{"formula": "orthorhombic Ca5GeSb2", "sg": "Pnma, orthorhombic", "xc": "r2SCAN+rVV10", "density of states effective mass for electrons [m_0]": 0.82, "electron effective density of states (Nc) at 300 K [cm^-3]": 1.9e+19, "splitting between the lowest and second-lowest conduction bands [eV]": 0.15, "effective mass of holes [m_0]": 0.64, "valence band DOS mass [m_0]": 1.1, "valence band effective density of states Nv at 300 K [cm^-3]": 2.9e+19}
{"formula": "rhombohedral Cs3K3MgF8", "sg": "R-3m, rhombohedral", "xc": "DFT-r2SCAN", "density of states effective mass for electrons [m_0]": 0.72, "electron effective density of states (Nc) at 300 K [cm^-3]": 1.5e+19, "splitting between the lowest and second-lowest conduction bands [eV]": 1.56, "effective mass of holes [m_0]": 5.0, "valence band DOS mass [m_0]": 10, "valence band effective density of states Nv at 300 K [cm^-3]": 8.2e+20}
{"formula": "monoclinic BaTaF7", "sg": "P21/m, monoclinic", "xc": "DFT-r2SCAN", "density of states effective mass for electrons [m_0]": 14, "electron effective density of states (Nc) at 300 K [cm^-3]": 1.3e+21, "splitting between the lowest and second-lowest conduction bands [eV]": 0.00, "effective mass of holes [m_0]": 9.2, "valence band DOS mass [m_0]": 8.7, "valence band effective density of states Nv at 300 K [cm^-3]": 6.4e+20}
{"formula": "tetragonal K4OIBr", "sg": "I4mm, tetragonal", "xc": "r2SCAN+rVV10", "density of states effective mass for electrons [m_0]": 0.39, "electron effective density of states (Nc) at 300 K [cm^-3]": 6.2e+18, "splitting between the lowest and second-lowest conduction bands [eV]": 1.28, "effective mass of holes [m_0]": 2.0, "valence band DOS mass [m_0]": 6.5, "valence band effective density of states Nv at 300 K [cm^-3]": 4.1e+20}
{"formula": "cubic Cs2LiEuBr6", "sg": "Fm-3m, cubic", "xc": "r2SCAN+rVV10", "density of states effective mass for electrons [m_0]": 6.1, "electron effective density of states (Nc) at 300 K [cm^-3]": 3.8e+20, "splitting between the lowest CB and the next like-spin CB [eV]": 0.00, "effective mass of holes [m_0]": 2.7, "valence band DOS mass [m_0]": 5.7, "valence band effective density of states Nv at 300 K [cm^-3]": 3.5e+20}
{"formula": "triclinic C12H11ClN4O", "sg": "P-1, triclinic", "xc": "r2SCAN+rVV10", "density of states effective mass for electrons [m_0]": 6.5, "electron effective density of states (Nc) at 300 K [cm^-3]": 4.1e+20, "splitting between the lowest and second-lowest conduction bands [eV]": 0.15, "effective mass of holes [m_0]": 9.4, "valence band DOS mass [m_0]": 10, "valence band effective density of states Nv at 300 K [cm^-3]": 8.1e+20}
{"formula": "monoclinic V5O12", "sg": "C2, monoclinic", "xc": "r2SCAN+U", "density of states effective mass for electrons [m_0]": 6.8, "electron effective density of states (Nc) at 300 K [cm^-3]": 4.4e+20, "splitting between the lowest CB and the next like-spin CB [eV]": 0.23, "effective mass of holes [m_0]": 11, "valence band DOS mass [m_0]": 10, "valence band effective density of states Nv at 300 K [cm^-3]": 8.2e+20}
{"formula": "triclinic C32H24N2O2", "sg": "P-1, triclinic", "xc": "r2SCAN+rVV10", "density of states effective mass for electrons [m_0]": 10, "electron effective density of states (Nc) at 300 K [cm^-3]": 7.9e+20, "splitting between the lowest and second-lowest conduction bands [eV]": 0.04, "effective mass of holes [m_0]": 2.7, "valence band DOS mass [m_0]": 5.1, "valence band effective density of states Nv at 300 K [cm^-3]": 2.9e+20}
{"formula": "monoclinic C10H9BrClNO2", "sg": "P21, monoclinic", "xc": "r2SCAN+rVV10", "density of states effective mass for electrons [m_0]": 4.6, "electron effective density of states (Nc) at 300 K [cm^-3]": 2.5e+20, "splitting between the lowest and second-lowest conduction bands [eV]": 0.08, "effective mass of holes [m_0]": 10, "valence band DOS mass [m_0]": 7.4, "valence band effective density of states Nv at 300 K [cm^-3]": 5e+20}
{"formula": "tetragonal Ba3TiS5", "sg": "I4/mcm, tetragonal", "xc": "r2SCAN+rVV10", "density of states effective mass for electrons [m_0]": 2.3, "electron effective density of states (Nc) at 300 K [cm^-3]": 8.9e+19, "splitting between the lowest and second-lowest conduction bands [eV]": 0.24, "effective mass of holes [m_0]": 0.74, "valence band DOS mass [m_0]": 0.88, "valence band effective density of states Nv at 300 K [cm^-3]": 2.1e+19}
{"formula": "monoclinic CaScAlSiO6", "sg": "C2, monoclinic", "xc": "DFT-r2SCAN", "density of states effective mass for electrons [m_0]": 6.3, "electron effective density of states (Nc) at 300 K [cm^-3]": 4e+20, "splitting between the lowest and second-lowest conduction bands [eV]": 0.07, "effective mass of holes [m_0]": 13, "valence band DOS mass [m_0]": 11, "valence band effective density of states Nv at 300 K [cm^-3]": 9.5e+20}
{"formula": "YCo2CmO6", "sg": "Pmc21", "xc": "r2SCAN+U", "density of states effective mass for electrons [m_0]": 1.4, "electron effective density of states (Nc) at 300 K [cm^-3]": 4.2e+19, "splitting between the lowest CB and the next like-spin CB [eV]": 0.03, "effective mass of holes [m_0]": 8.4, "valence band DOS mass [m_0]": 8.9, "valence band effective density of states Nv at 300 K [cm^-3]": 6.6e+20}
{"formula": "H2SeBr6", "sg": "C2/c", "xc": "r2SCAN+rVV10", "density of states effective mass for electrons [m_0]": 4.8, "electron effective density of states (Nc) at 300 K [cm^-3]": 2.6e+20, "splitting between the lowest and second-lowest conduction bands [eV]": 0.00, "effective mass of holes [m_0]": 2.5, "valence band DOS mass [m_0]": 5.9, "valence band effective density of states Nv at 300 K [cm^-3]": 3.6e+20}
{"formula": "tetragonal MgGa2Te4", "sg": "I-42m, tetragonal", "xc": "r2SCAN+rVV10", "density of states effective mass for electrons [m_0]": 0.20, "electron effective density of states (Nc) at 300 K [cm^-3]": 2.3e+18, "splitting between the lowest and second-lowest conduction bands [eV]": 1.13, "effective mass of holes [m_0]": 0.54, "valence band DOS mass [m_0]": 2.2, "valence band effective density of states Nv at 300 K [cm^-3]": 8.1e+19}
{"formula": "rhombohedral Tl2InSbBr6", "sg": "R3, rhombohedral", "xc": "r2SCAN+rVV10", "density of states effective mass for electrons [m_0]": 4.6, "electron effective density of states (Nc) at 300 K [cm^-3]": 2.4e+20, "splitting between the lowest and second-lowest conduction bands [eV]": 0.15, "effective mass of holes [m_0]": 0.76, "valence band DOS mass [m_0]": 0.71, "valence band effective density of states Nv at 300 K [cm^-3]": 1.5e+19}
{"formula": "orthorhombic Y2BeO4", "sg": "Pnma, orthorhombic", "xc": "DFT-r2SCAN", "density of states effective mass for electrons [m_0]": 0.55, "electron effective density of states (Nc) at 300 K [cm^-3]": 1e+19, "splitting between the lowest and second-lowest conduction bands [eV]": 0.38, "effective mass of holes [m_0]": 2.7, "valence band DOS mass [m_0]": 3.1, "valence band effective density of states Nv at 300 K [cm^-3]": 1.4e+20}
{"formula": "RbNaTeF6", "sg": "P312", "xc": "DFT-r2SCAN", "density of states effective mass for electrons [m_0]": 1.5, "electron effective density of states (Nc) at 300 K [cm^-3]": 4.5e+19, "splitting between the lowest and second-lowest conduction bands [eV]": 0.90, "effective mass of holes [m_0]": 15, "valence band DOS mass [m_0]": 17, "valence band effective density of states Nv at 300 K [cm^-3]": 1.8e+21}
{"formula": "monoclinic LuO(OH)", "sg": "P21/m, monoclinic", "xc": "DFT-r2SCAN", "density of states effective mass for electrons [m_0]": 0.43, "electron effective density of states (Nc) at 300 K [cm^-3]": 7.1e+18, "splitting between the lowest and second-lowest conduction bands [eV]": 0.63, "effective mass of holes [m_0]": 1.7, "valence band DOS mass [m_0]": 4.0, "valence band effective density of states Nv at 300 K [cm^-3]": 2e+20}
{"formula": "monoclinic C3H6N2O4", "sg": "P21/c, monoclinic", "xc": "r2SCAN+rVV10", "density of states effective mass for electrons [m_0]": 12, "electron effective density of states (Nc) at 300 K [cm^-3]": 1e+21, "splitting between the lowest and second-lowest conduction bands [eV]": 0.00, "effective mass of holes [m_0]": 22, "valence band DOS mass [m_0]": 18, "valence band effective density of states Nv at 300 K [cm^-3]": 1.9e+21}
{"formula": "triclinic C18H9F4NO2", "sg": "P-1, triclinic", "xc": "r2SCAN+rVV10", "density of states effective mass for electrons [m_0]": 13, "electron effective density of states (Nc) at 300 K [cm^-3]": 1.2e+21, "splitting between the lowest and second-lowest conduction bands [eV]": 0.08, "effective mass of holes [m_0]": 7.5, "valence band DOS mass [m_0]": 7.8, "valence band effective density of states Nv at 300 K [cm^-3]": 5.5e+20}
{"formula": "tetragonal RbMg2TlBi2", "sg": "P4mm, tetragonal", "xc": "r2SCAN+rVV10", "density of states effective mass for electrons [m_0]": 1.8, "electron effective density of states (Nc) at 300 K [cm^-3]": 6e+19, "splitting between the lowest and second-lowest conduction bands [eV]": 1.29, "effective mass of holes [m_0]": 0.39, "valence band DOS mass [m_0]": 1.1, "valence band effective density of states Nv at 300 K [cm^-3]": 3.1e+19}
{"formula": "tetragonal Rb4MgH6", "sg": "P4/mnc, tetragonal", "xc": "DFT-r2SCAN", "density of states effective mass for electrons [m_0]": 0.52, "electron effective density of states (Nc) at 300 K [cm^-3]": 9.4e+18, "splitting between the lowest and second-lowest conduction bands [eV]": 1.67, "effective mass of holes [m_0]": 6.9, "valence band DOS mass [m_0]": 14, "valence band effective density of states Nv at 300 K [cm^-3]": 1.3e+21}
{"formula": "orthorhombic SrYAgSe2S", "sg": "Cmcm, orthorhombic", "xc": "DFT-r2SCAN", "density of states effective mass for electrons [m_0]": 0.70, "electron effective density of states (Nc) at 300 K [cm^-3]": 1.5e+19, "splitting between the lowest and second-lowest conduction bands [eV]": 0.26, "effective mass of holes [m_0]": 0.82, "valence band DOS mass [m_0]": 0.93, "valence band effective density of states Nv at 300 K [cm^-3]": 2.3e+19}
{"formula": "YCuZnAs2", "sg": "P3m1", "xc": "DFT-r2SCAN", "density of states effective mass for electrons [m_0]": 1.2, "electron effective density of states (Nc) at 300 K [cm^-3]": 3.2e+19, "splitting between the lowest and second-lowest conduction bands [eV]": 1.37, "effective mass of holes [m_0]": 0.21, "valence band DOS mass [m_0]": 0.42, "valence band effective density of states Nv at 300 K [cm^-3]": 6.9e+18}
{"formula": "monoclinic Sr3B2S6", "sg": "C2/m, monoclinic", "xc": "DFT-r2SCAN", "density of states effective mass for electrons [m_0]": 1.7, "electron effective density of states (Nc) at 300 K [cm^-3]": 5.6e+19, "splitting between the lowest and second-lowest conduction bands [eV]": 0.22, "effective mass of holes [m_0]": 0.67, "valence band DOS mass [m_0]": 1.3, "valence band effective density of states Nv at 300 K [cm^-3]": 3.5e+19}
{"formula": "monoclinic La2Fe2O5S2", "sg": "C2/m, monoclinic", "xc": "DFT-r2SCAN", "density of states effective mass for electrons [m_0]": 1.2, "electron effective density of states (Nc) at 300 K [cm^-3]": 3.4e+19, "splitting between the lowest CB and the next like-spin CB [eV]": 0.16, "effective mass of holes [m_0]": 2.4, "valence band DOS mass [m_0]": 5.0, "valence band effective density of states Nv at 300 K [cm^-3]": 2.8e+20}
{"formula": "trigonal Ra2SrS3", "sg": "P-3m1, trigonal", "xc": "r2SCAN+rVV10", "density of states effective mass for electrons [m_0]": 1.1, "electron effective density of states (Nc) at 300 K [cm^-3]": 2.8e+19, "splitting between the lowest and second-lowest conduction bands [eV]": 1.42, "effective mass of holes [m_0]": 1.2, "valence band DOS mass [m_0]": 1.9, "valence band effective density of states Nv at 300 K [cm^-3]": 6.5e+19}
{"formula": "tetragonal Cs3IrF7", "sg": "P4/mbm, tetragonal", "xc": "DFT-r2SCAN", "density of states effective mass for electrons [m_0]": 11, "electron effective density of states (Nc) at 300 K [cm^-3]": 9.5e+20, "splitting between the lowest CB and the next like-spin CB [eV]": 0.00, "E_CBM(opposite spin) − E_CBM [eV]": 2.83, "valence band DOS mass [m_0]": 16, "valence band effective density of states Nv at 300 K [cm^-3]": 1.6e+21}
{"formula": "CsK2MnBr5", "sg": "I4/mcm", "xc": "r2SCAN+U+rVV10", "density of states effective mass for electrons [m_0]": 2.1, "electron effective density of states (Nc) at 300 K [cm^-3]": 7.8e+19, "splitting between the lowest CB and the next like-spin CB [eV]": 0.04, "effective mass of holes [m_0]": 3.9, "valence band DOS mass [m_0]": 3.1, "valence band effective density of states Nv at 300 K [cm^-3]": 1.4e+20}
{"formula": "triclinic C26H34N2O4", "sg": "P1, triclinic", "xc": "r2SCAN+rVV10", "density of states effective mass for electrons [m_0]": 12, "electron effective density of states (Nc) at 300 K [cm^-3]": 1.1e+21, "splitting between the lowest and second-lowest conduction bands [eV]": 0.03, "effective mass of holes [m_0]": 28, "valence band DOS mass [m_0]": 16, "valence band effective density of states Nv at 300 K [cm^-3]": 1.6e+21}
{"formula": "monoclinic CsRb2InI4", "sg": "P2/m, monoclinic", "xc": "r2SCAN+rVV10", "density of states effective mass for electrons [m_0]": 0.82, "electron effective density of states (Nc) at 300 K [cm^-3]": 1.9e+19, "splitting between the lowest and second-lowest conduction bands [eV]": 0.64, "effective mass of holes [m_0]": 4.2, "valence band DOS mass [m_0]": 11, "valence band effective density of states Nv at 300 K [cm^-3]": 8.8e+20}
{"formula": "LiMo2O5(AsO4)", "sg": "Pmmn", "xc": "DFT-r2SCAN", "density of states effective mass for electrons [m_0]": 4.4, "electron effective density of states (Nc) at 300 K [cm^-3]": 2.3e+20, "splitting between the lowest and second-lowest conduction bands [eV]": 0.00, "effective mass of holes [m_0]": 3.4, "valence band DOS mass [m_0]": 7.8, "valence band effective density of states Nv at 300 K [cm^-3]": 5.5e+20}